the lutetium chromium boride LuCrB4 [Pbam] was studied in r²SCAN, where its plasma frequency equals 0.72 eV, its rms Fermi velocity equals 2.40 ×10⁵ m/s, its resistivity times mean free path equals 235 ×10⁻¹⁶ Ω m², its lowest plasma frequency equals 0.62 eV, its highest plasma frequency equals 0.80 eV and its resistivity times mean free path along best axis equals 190 ×10⁻¹⁶ Ω m².

Within r²SCAN, the scandium gold oxide Sc3AuO [I4/mcm] is found to have a plasma frequency of 2.17 eV, a rms Fermi velocity of 3.51 ×10⁵ m/s, a resistivity times mean free path of 37.5 ×10⁻¹⁶ Ω m², a lowest plasma frequency of 2.01 eV, a highest plasma frequency of 2.46 eV and a resistivity times mean free path along best axis of 31.2 ×10⁻¹⁶ Ω m².

the strontium copper indium nitride Sr8Cu3In4N5 [Immm] was studied in r²SCAN, where its plasma frequency equals 2.34 eV, its rms Fermi velocity equals 5.12 ×10⁵ m/s, its resistivity times mean free path equals 62.0 ×10⁻¹⁶ Ω m², its lowest plasma frequency equals 0.49 eV, its highest plasma frequency equals 3.98 eV and its resistivity times mean free path along best axis equals 23.3 ×10⁻¹⁶ Ω m².

the Mg-Ir compound Mg13Ir [C2/m] was studied in r²SCAN, where its plasma frequency equals 4.34 eV, its rms Fermi velocity equals 6.94 ×10⁵ m/s, its resistivity times mean free path equals 20.0 ×10⁻¹⁶ Ω m², its lowest plasma frequency equals 4.20 eV, its highest plasma frequency equals 4.55 eV and its resistivity times mean free path along best axis equals 18.7 ×10⁻¹⁶ Ω m².

Ba2GaSbN [P2_1/m] was studied in r2SCAN+rVV10, where its plasma frequency equals 2.14 eV, its rms Fermi velocity equals 3.54 ×10⁵ m/s, its resistivity times mean free path equals 40.9 ×10⁻¹⁶ Ω m², its lowest plasma frequency equals 1.01 eV, its highest plasma frequency equals 3.17 eV and its resistivity times mean free path along best axis equals 18.7 ×10⁻¹⁶ Ω m².

Within r²SCAN, Hg [R-3m] is found to have a plasma frequency of 7.44 eV, a rms Fermi velocity of 14.0 ×10⁵ m/s, a resistivity times mean free path of 12.7 ×10⁻¹⁶ Ω m², a lowest plasma frequency of 7.00 eV, a highest plasma frequency of 8.24 eV and a resistivity times mean free path along best axis of 10.7 ×10⁻¹⁶ Ω m².

La8As3Se4 [C2/m] was studied in r2SCAN+rVV10, where its plasma frequency equals 2.50 eV, its rms Fermi velocity equals 4.00 ×10⁵ m/s, its resistivity times mean free path equals 34.5 ×10⁻¹⁶ Ω m², its lowest plasma frequency equals 2.40 eV, its highest plasma frequency equals 2.61 eV and its resistivity times mean free path along best axis equals 32.1 ×10⁻¹⁶ Ω m².

Ta14NbRh [Cmmm] was studied in r²SCAN, where its plasma frequency equals 5.18 eV, its rms Fermi velocity equals 4.29 ×10⁵ m/s, its resistivity times mean free path equals 8.41 ×10⁻¹⁶ Ω m², its lowest plasma frequency equals 4.01 eV, its highest plasma frequency equals 6.54 eV and its resistivity times mean free path along best axis equals 5.45 ×10⁻¹⁶ Ω m².

Within r²SCAN, ordered W0.75Mo0.25Cr [P4/mmm] is found to have a plasma frequency of 5.27 eV, a rms Fermi velocity of 5.61 ×10⁵ m/s, a resistivity times mean free path of 10.5 ×10⁻¹⁶ Ω m², a lowest plasma frequency of 5.06 eV, a highest plasma frequency of 5.38 eV and a resistivity times mean free path along best axis of 10.3 ×10⁻¹⁶ Ω m².

the Co-Ga compound Co8Ga [I4/mmm] was studied in r²SCAN, where its plasma frequency equals 5.46 eV, its rms Fermi velocity equals 4.74 ×10⁵ m/s, its resistivity times mean free path equals 10.3 ×10⁻¹⁶ Ω m², its lowest plasma frequency equals 5.02 eV, its highest plasma frequency equals 6.25 eV and its resistivity times mean free path along best axis equals 6.57 ×10⁻¹⁶ Ω m².

the Ba-Pd-Pt compound Ba6Pd2Pt [Pnnm] was studied in r²SCAN, where its plasma frequency equals 1.67 eV, its rms Fermi velocity equals 3.39 ×10⁵ m/s, its resistivity times mean free path equals 64.6 ×10⁻¹⁶ Ω m², its lowest plasma frequency equals 1.56 eV, its highest plasma frequency equals 1.85 eV and its resistivity times mean free path along best axis equals 58.3 ×10⁻¹⁶ Ω m².

ScZrIr [Pnma] was studied in r²SCAN, where its plasma frequency equals 2.83 eV, its rms Fermi velocity equals 2.64 ×10⁵ m/s, its resistivity times mean free path equals 17.4 ×10⁻¹⁶ Ω m², its lowest plasma frequency equals 2.28 eV, its highest plasma frequency equals 3.57 eV and its resistivity times mean free path along best axis equals 11.4 ×10⁻¹⁶ Ω m².